amorphous InGaZnO4 of low density (5.53 g/cm³), O atom (bonded to 1 Ga and 2 Zn; 3.95 Å from the defect) at interstitial H (charge +1; as a hydroxyl; nearest metals Ga at 2.3 Å, Ga at 2.3 Å, Zn at 2.5 Å, In at 2.9 Å and In at 3.0 Å) by LAK on r2SCAN geometries (remark: such values missed their lab check; a learned potential made the glass; includes a lasting rearrangement of the glass) -> ¹⁷O NMR quadrupolar coupling parameter C_Q 4.75 MHz
amorphous In-Zn oxide (In:Zn = 1:3), O atom (bonded to 1 In and 3 Zn; 3.79 Å from the defect) at interstitial H (charge -1; as H on metal; nearest metals Zn at 1.6 Å, Zn at 1.8 Å, Zn at 1.8 Å, Zn at 2.5 Å and Zn at 3.3 Å) by r²SCAN (remark: such values missed their lab check; a learned potential made the glass; usually not the lowest form at this charge) -> ¹⁷O NMR quadrupolar coupling parameter C_Q -2.18 MHz, η (EFG) 0.69
a-InGaZnO (In:Ga:Zn = 5:1:3), O atom (bonded to 2 In and 2 Zn; 3.35 Å from the defect) at an O vacancy holding one H (charge +1; as H on metal; the missing O was bonded to 2 In and 1 Zn; nearest metals In at 2.1 Å, In at 2.1 Å, Zn at 2.2 Å, In at 3.2 Å and Zn at 3.2 Å) by r²SCAN (remark: such values missed their lab check; a learned potential made the glass) -> ¹⁷O NMR quadrupolar coupling parameter C_Q 2.27 MHz, η (EFG) 0.77
amorphous In-Ga-Zn oxide (In:Ga:Zn = 10:1:1), O atom (bonded to 4 In at 2.10 to 2.43 Å), defect-free, quenched sample 3 by HSE06 on r2SCAN geometries (remark: such values missed their lab check; a learned potential made the glass; the sign means little, as η is near 1) -> ¹⁷O NMR quadrupolar coupling parameter C_Q -2.76 MHz
a-InGaZnO (In:Ga:Zn = 2:2:1), O atom (bonded to 2 In and 1 Ga; 2.97 Å from the defect) (the higher in coupling of 2 such) at interstitial H (charge -1; as H on metal; nearest metals In at 1.9 Å, In at 2.0 Å, In at 2.8 Å, In at 3.1 Å and In at 3.4 Å) by LAK on r2SCAN geometries (remark: such values missed their lab check; a learned potential made the glass; usually not the lowest form at this charge) -> ¹⁷O NMR quadrupolar coupling parameter C_Q 4.93 MHz
a-InGaZnO (In:Ga:Zn = 3:1:2), O atom (bonded to 3 In; 3.37 Å from the defect) at interstitial H (charge -1; as a hydroxyl; nearest metals Zn at 2.4 Å, Zn at 2.4 Å, Zn at 2.5 Å, In at 2.8 Å and In at 2.9 Å) by LAK on r2SCAN geometries (remark: such values missed their lab check; a learned potential made the glass; metals trap two of the electrons, and in HSE06 such forms are almost never as stable as charge +1) -> ¹⁷O NMR quadrupolar coupling parameter C_Q 4.04 MHz
amorphous In-Ga-Zn oxide (In:Ga:Zn = 1:1:4), O atom (bonded to 1 In, 2 Ga and 1 Zn at 1.89 to 2.17 Å), defect-free, quenched sample 3 by r²SCAN (remark: such values missed their lab check; a learned potential made the glass) -> ¹⁷O NMR quadrupolar coupling parameter C_Q 1.26 MHz, η (EFG) 0.83
a-InZnO (In:Zn = 1:1), O atom (bonded to 3 In and 1 Zn; 3.09 Å from the defect) at an O vacancy (charge 0; the missing O was bonded to 3 In and 1 Zn; nearest metals Zn at 1.9 Å, In at 2.1 Å, In at 2.2 Å, In at 2.7 Å and Zn at 3.3 Å) by HSE06 on r2SCAN geometries (remark: such values missed their lab check; a learned potential made the glass; the structure isn't a minimum in HSE06; it may ionize in a larger cell) -> ¹⁷O NMR quadrupolar coupling parameter C_Q 3.86 MHz